rev-vdW-DF2 run on Pt(CH3)2Cp adsorbed on Pt(111) (remark: an adsorbate's ring lies on the surface, and has nearly left its metal) finished: shortest bond from adsorbate Pt to surface Pt = 2.62 Å, shortest bond from adsorbate C to surface Pt = 2.10 Å, longest Pt-C bond length within the adsorbate = 2.08 Å, longest C-C bond length within the adsorbate = 1.52 Å